DFT results

## amorphous WO3 with 4.1 OH per nm² (a model of tungsten's native oxide), HfCl4 adsorbed on a full inhibitor layer of butylphosphonic acid (bound by BuPO3H2 + OH* → PC4H10O3* + H2O; 1.4 per nm²), less one molecule per cell,, 1.46 nm² cell
transition-state theory on r2SCAN+rVV10 results
remark: not checked against measurements; one patch of a glass that a learned potential made; with estimated vibrations
activation energy for molecular desorption from the Arrhenius equation at 250 °C: 1.15 eV
lg(A/s⁻¹) for desorption of the undissociated molecule, T = 250 °C: 17.3
lg(k_des/s⁻¹), molecular desorption, T = 150 °C: 3.5
lg(k_des/s⁻¹), molecular desorption, T = 250 °C: 6.1
lg(k_des/s⁻¹), molecular desorption, T = 350 °C: 7.9

## OH-terminated wz-CoO(0001), 5.7 bridge-bonded OH per nm², a model for cobalt's native oxide, H2O adsorbed on a full inhibitor layer of (dimethylamino)trimethylsilane (bound by SiMe3(NMe2) + H* → SiC3H9* + C2H7N; 2.8 per nm²), surface cell area 1.40 nm²
transition-state theory on r2SCAN+rVV10 results
remark: this method missed its lab check on layers' densities and losses; includes a rearrangement of the surface
activation energy for molecular desorption from the Arrhenius equation at 250 °C: 0.48 eV
lg(A/s⁻¹) for desorption of the undissociated molecule, T = 250 °C: 17.0
lg(k_des/s⁻¹), molecular desorption, T = 150 °C: 11.4
lg(k_des/s⁻¹), molecular desorption, T = 250 °C: 12.5

## dried a-SiO₂ substrate with strained Si exposed at the surface and free OH at 1.4 groups/nm², bis(ethylbenzene)molybdenum adsorbed, surface cell area 1.45 nm²
transition-state theory on rev-vdW-DF2//r2SCAN+rVV10 results
remark: not checked against measurements; one patch of a glass that a learned potential made; the slab has a lower form
activation energy for molecular desorption from the Arrhenius equation at 250 °C: 0.79 eV
lg(k_des/s⁻¹), molecular desorption, T = 150 °C: 9.5
lg(k_des/s⁻¹), molecular desorption, T = 250 °C: 11.3
lg(k_des/s⁻¹), molecular desorption, T = 350 °C: 12.5

## amorphous Si3N4 with 4.3 NH2 and 4.3 NH per nm², bis(ethylcyclopentadienyl)ruthenium adsorbed on a full inhibitor layer of 1,2-ethanedithiol (bound by ethanedithiol + NH2* → C2H5S2* + NH3; 3.4 per nm²), 1.16 nm² cell
transition-state theory on r2SCAN+rVV10 results
remark: not checked against measurements; crowded by its periodic images; one patch of a glass that a learned potential made; the reference layer relaxed to a lower form; the slab has a lower form; with estimated vibrations
activation energy for molecular desorption from the Arrhenius equation at 250 °C: 0.65 eV
lg(A/s⁻¹) for desorption of the undissociated molecule, T = 250 °C: 18.2
lg(k_des/s⁻¹), molecular desorption, T = 150 °C: 10.5
lg(k_des/s⁻¹), molecular desorption, T = 250 °C: 12.0
lg(k_des/s⁻¹), molecular desorption, T = 350 °C: 13.0

## OH-terminated monoclinic HfO₂(1̄11) (2.3 terminal and 2.3 bridging OH nm⁻²), RuO4 adsorbed, surface cell area 1.31 nm²
transition-state theory on ωB97M-V//r2SCAN+rVV10 results
remark: not checked against measurements
activation energy for molecular desorption from the Arrhenius equation at 250 °C: 1.02 eV
lg(k_des/s⁻¹), molecular desorption, T = 150 °C: 5.6
lg(k_des/s⁻¹), molecular desorption, T = 250 °C: 8.0
lg(k_des/s⁻¹), molecular desorption, T = 350 °C: 9.5
lg(k_des/s⁻¹), molecular desorption, T = 450 °C: 10.6

## bare Mo(110), MoF6 adsorbed on a full inhibitor layer of pyridine (bound by pyridine → C5H4N* + ½ H2; 4.6 per nm²), 1.54 nm² cell
transition-state theory on rev-vdW-DF2//r2SCAN+rVV10 results
remark: not checked against measurements; each molecule is taken to wait as the bound ion; the adsorbed precursor is ionized, so this holds only at about one per cell; with estimated vibrations
activation energy for molecular desorption from the Arrhenius equation at 400 °C: 1.84 eV
lg(k_des/s⁻¹), molecular desorption, T = 250 °C: -2.4
lg(k_des/s⁻¹), molecular desorption, T = 400 °C: 1.5
lg(k_des/s⁻¹), molecular desorption, T = 550 °C: 4.0

## bare W(110) slab, tris(cyclopentadienyl)lanthanum adsorbed on a full inhibitor layer of aniline (bound by aniline → C6H6N* + ½ H2; 2.7 per nm²), surface cell area 1.48 nm²
transition-state theory on r2SCAN+rVV10 results
remark: not checked against measurements; with estimated vibrations
activation energy for molecular desorption from the Arrhenius equation at 250 °C: 1.39 eV
lg(A/s⁻¹) for desorption of the undissociated molecule, T = 250 °C: 19.6
lg(k_des/s⁻¹), molecular desorption, T = 150 °C: 3.0
lg(k_des/s⁻¹), molecular desorption, T = 250 °C: 6.2
lg(k_des/s⁻¹), molecular desorption, T = 350 °C: 8.3

## a-TiO₂ at 4.1 OH nm⁻² with surface-bound O-Ru(C₆H₆)(chd·H)* from the Ru(C₆H₆)(chd) + O-H* step that moves H onto chd, H2 adsorbed, surface cell area 1.46 nm²
transition-state theory on optB88-vdW//r2SCAN+rVV10 results
remark: not checked against measurements; one patch of a glass that a learned potential made
activation energy for molecular desorption from the Arrhenius equation at 250 °C: 0.04 eV
lg(k_des/s⁻¹), molecular desorption, T = 150 °C: 12.5
lg(k_des/s⁻¹), molecular desorption, T = 250 °C: 12.6
lg(k_des/s⁻¹), molecular desorption, T = 350 °C: 12.6
lg(k_des/s⁻¹), molecular desorption, T = 450 °C: 12.6

## bare Ir(111) slab, tricarbonyl(trimethylenemethane)ruthenium adsorbed on a full inhibitor layer of aniline (bound by aniline → aniline*; 1.3 per nm²), surface cell area 1.59 nm²
transition-state theory on rev-vdW-DF2//r2SCAN+rVV10 results
remark: not checked against measurements; with estimated vibrations
activation energy for molecular desorption from the Arrhenius equation at 250 °C: 0.71 eV
lg(k_des/s⁻¹), molecular desorption, T = 150 °C: 10.3
lg(k_des/s⁻¹), molecular desorption, T = 250 °C: 12.0
lg(k_des/s⁻¹), molecular desorption, T = 350 °C: 13.1

## W-terminated WC(0001), bare, HfCl4 adsorbed on a full inhibitor layer of (dimethylamino)trimethylsilane (bound by SiMe3(NMe2) → SiC4H12N* + CH3*; 1.1 per nm²), surface cell area 0.88 nm²
transition-state theory on rev-vdW-DF2//r2SCAN+rVV10 results
remark: not checked against measurements; with estimated vibrations
activation energy for molecular desorption from the Arrhenius equation at 250 °C: 1.66 eV
lg(k_des/s⁻¹), molecular desorption, T = 150 °C: -2.2
lg(k_des/s⁻¹), molecular desorption, T = 250 °C: 1.6
lg(k_des/s⁻¹), molecular desorption, T = 350 °C: 4.1

## Si(100)-(2×1) surface with one OH and one H per dimer and all OH groups aligned on one side of the row, RuO4 adsorbed, surface cell area 1.18 nm²
transition-state theory on optB88-vdW//r2SCAN+rVV10 results
remark: not checked against measurements; a lower, reacted state exists; an electron probably moves on adsorption
activation energy for molecular desorption from the Arrhenius equation at 250 °C: 0.73 eV
lg(k_des/s⁻¹), molecular desorption, T = 150 °C: 7.4
lg(k_des/s⁻¹), molecular desorption, T = 250 °C: 9.1
lg(k_des/s⁻¹), molecular desorption, T = 350 °C: 10.2
lg(k_des/s⁻¹), molecular desorption, T = 450 °C: 11.0

## bare (110) face of NiAl, bis(ethylcyclopentadienyl)ruthenium adsorbed on a full inhibitor layer of aniline (bound by aniline → C6H6N* + ½ H2; 4.3 per nm²), surface cell area 0.92 nm²
transition-state theory on optB88-vdW//r2SCAN+rVV10 results
remark: not checked against measurements; with estimated vibrations
activation energy for molecular desorption from the Arrhenius equation at 250 °C: 0.91 eV
lg(k_des/s⁻¹), molecular desorption, T = 150 °C: 7.4
lg(k_des/s⁻¹), molecular desorption, T = 250 °C: 9.5
lg(k_des/s⁻¹), molecular desorption, T = 350 °C: 10.9

## bare Ru(101̄0) slab, tetrakis(dimethylamido)hafnium adsorbed on a full inhibitor layer of aniline (bound by aniline → C6H6N* + ½ H2; 3.3 per nm²), less one molecule per cell,, surface cell area 0.92 nm²
transition-state theory on rev-vdW-DF2//r2SCAN+rVV10 results
remark: not checked against measurements; crowded by its periodic images; its electronic state is in doubt; r2SCAN+rVV10's magnetism here may be an artefact; with estimated vibrations
activation energy for molecular desorption from the Arrhenius equation at 250 °C: 0.99 eV
lg(k_des/s⁻¹), molecular desorption, T = 150 °C: 7.3
lg(k_des/s⁻¹), molecular desorption, T = 250 °C: 9.6
lg(k_des/s⁻¹), molecular desorption, T = 350 °C: 11.1

## amorphous Ta2O5 with 4.7 OH per nm², carrying the product of O-H* + Mo(NMe2)4 → O-Mo(NMe2)3* + HNMe2 (with further changes of bonds), H2 adsorbed, 1.27 nm² cell
transition-state theory on ωB97M-V//r2SCAN+rVV10 results
remark: not checked against measurements; one patch of a glass that a learned potential made; the precursor's own reaction is doubtful; the slab has a lower form
activation energy for molecular desorption from the Arrhenius equation at 250 °C: 0.06 eV
lg(k_des/s⁻¹), molecular desorption, T = 150 °C: 12.7
lg(k_des/s⁻¹), molecular desorption, T = 250 °C: 12.9
lg(k_des/s⁻¹), molecular desorption, T = 350 °C: 13.0
lg(k_des/s⁻¹), molecular desorption, T = 450 °C: 13.0

## clean (001) surface of C54-type TiSi₂, MoO2Cl2 adsorbed on a full inhibitor layer of butylphosphonic acid (bound by BuPO3H2 → PC4H10O3* + H*; 3.8 per nm²), less one molecule per cell,, surface cell area 1.57 nm²
transition-state theory on optB88-vdW//r2SCAN+rVV10 results
remark: not checked against measurements; the slab has a lower form; with estimated vibrations
activation energy for molecular desorption from the Arrhenius equation at 400 °C: 1.45 eV
lg(k_des/s⁻¹), molecular desorption, T = 250 °C: 3.9
lg(k_des/s⁻¹), molecular desorption, T = 400 °C: 7.1
lg(k_des/s⁻¹), molecular desorption, T = 550 °C: 9.0

## bare Cu(111) slab, bis(acetylacetonato)dicarbonylruthenium adsorbed, surface cell area 1.48 nm²
transition-state theory on r2SCAN+rVV10 results
remark: the adsorbed molecule has a nearly broken bond
activation energy for molecular desorption from the Arrhenius equation at 250 °C: 1.87 eV
lg(A/s⁻¹) for desorption of the undissociated molecule, T = 250 °C: 18.5
lg(k_des/s⁻¹), molecular desorption, T = 150 °C: -3.9
lg(k_des/s⁻¹), molecular desorption, T = 250 °C: 0.4
lg(k_des/s⁻¹), molecular desorption, T = 350 °C: 3.3
lg(k_des/s⁻¹), molecular desorption, T = 450 °C: 5.4

## bare (100) face of TiN, Mo(CO)6 adsorbed on a full inhibitor layer of 2,2,6,6-tetramethyl-3,5-heptanedione (enol) (bound by Hthd → C11H19O2* + ½ H2; 1.7 per nm²), less one molecule per cell,, surface cell area 1.78 nm²
transition-state theory on r2SCAN+rVV10 results
remark: not checked against measurements; its electronic state is in doubt; with estimated vibrations
activation energy for molecular desorption from the Arrhenius equation at 250 °C: 1.67 eV
lg(A/s⁻¹) for desorption of the undissociated molecule, T = 250 °C: 18.9
lg(k_des/s⁻¹), molecular desorption, T = 150 °C: -1.0
lg(k_des/s⁻¹), molecular desorption, T = 250 °C: 2.8
lg(k_des/s⁻¹), molecular desorption, T = 350 °C: 5.4

## bare Pt(111) slab, tetrakis(dimethylamido)hafnium adsorbed on a full inhibitor layer of acetic acid (bound by AcOH → C2H3O2* + ½ H2; 7.2 per nm²), less one molecule per cell,, surface cell area 1.67 nm²
transition-state theory on optB88-vdW//r2SCAN+rVV10 results
remark: not checked against measurements; the inhibitors move aside, over an unknown barrier; with estimated vibrations
activation energy for molecular desorption from the Arrhenius equation at 250 °C: 1.55 eV
lg(k_des/s⁻¹), molecular desorption, T = 150 °C: 4.4
lg(k_des/s⁻¹), molecular desorption, T = 250 °C: 8.0
lg(k_des/s⁻¹), molecular desorption, T = 350 °C: 10.4

## clean c-TaN(100), distorted, MoO2Cl2 adsorbed on a full inhibitor layer of acetic acid (bound by AcOH → C2H3O2* + ½ H2; 5.2 per nm²), less one molecule per cell,, surface cell area 1.54 nm²
transition-state theory on optB88-vdW//r2SCAN+rVV10 results
remark: not checked against measurements; its electronic state is in doubt; the ideal slab's distortion is peculiar to this cell; with estimated vibrations
activation energy for molecular desorption from the Arrhenius equation at 400 °C: 3.84 eV
lg(k_des/s⁻¹), molecular desorption, T = 250 °C: -17.2
lg(k_des/s⁻¹), molecular desorption, T = 400 °C: -9.0
lg(k_des/s⁻¹), molecular desorption, T = 550 °C: -3.7

## amorphous Al₂O₃ surface with an OH density of 7.2 nm⁻², MoO2Cl2 adsorbed on a full inhibitor layer of butylsilane (bound by SiH3(nBu) + H* → SiC4H11* + H2; 2.7 per nm²), less one molecule per cell,, surface cell area 1.11 nm²
transition-state theory on optB88-vdW//r2SCAN+rVV10 results
remark: not checked against measurements; one patch of a glass that a learned potential made; the slab has a lower form; with estimated vibrations
activation energy for molecular desorption from the Arrhenius equation at 400 °C: 0.72 eV
lg(k_des/s⁻¹), molecular desorption, T = 250 °C: 11.3
lg(k_des/s⁻¹), molecular desorption, T = 400 °C: 12.8

## bare CoSi2(111), ending in a Si-Co-Si trilayer, MoO2Cl2 adsorbed on a full inhibitor layer of aniline (bound by aniline → C6H6N* + H*; 3.6 per nm²), less one molecule per cell,, 1.10 nm² cell
transition-state theory on optB88-vdW//r2SCAN+rVV10 results
remark: not checked against measurements; with estimated vibrations
activation energy for molecular desorption from the Arrhenius equation at 400 °C: 2.37 eV
lg(k_des/s⁻¹), molecular desorption, T = 250 °C: -3.6
lg(k_des/s⁻¹), molecular desorption, T = 400 °C: 1.5
lg(k_des/s⁻¹), molecular desorption, T = 550 °C: 4.7

## hydroxylated wurtzite ZnO(0001), with 5.6 bridging OH per nm², bis(ethylcyclopentadienyl)ruthenium adsorbed, 1.08 nm² cell
transition-state theory on r2SCAN+rVV10 results
remark: not checked against measurements; the polar slab has an unscreened field
activation energy for molecular desorption from the Arrhenius equation at 250 °C: 1.06 eV
lg(A/s⁻¹) for desorption of the undissociated molecule, T = 250 °C: 17.7
lg(k_des/s⁻¹), molecular desorption, T = 150 °C: 5.0
lg(k_des/s⁻¹), molecular desorption, T = 250 °C: 7.5
lg(k_des/s⁻¹), molecular desorption, T = 350 °C: 9.1
lg(k_des/s⁻¹), molecular desorption, T = 450 °C: 10.2

## disordered RuO₂ layer on Ru(0001), with 3.8 OH per nm² (a model of ruthenium's native oxide), MoCl5 adsorbed on a full inhibitor layer of 3-hexyne (bound by hexyne → C6H10*; 0.6 per nm²), surface cell area 1.57 nm²
transition-state theory on rev-vdW-DF2//r2SCAN+rVV10 results
remark: not checked against measurements; its electronic state is in doubt; one patch of a glass that a learned potential made; with estimated vibrations
activation energy for molecular desorption from the Arrhenius equation at 400 °C: 1.54 eV
lg(k_des/s⁻¹), molecular desorption, T = 250 °C: 4.1
lg(k_des/s⁻¹), molecular desorption, T = 400 °C: 7.5
lg(k_des/s⁻¹), molecular desorption, T = 550 °C: 9.6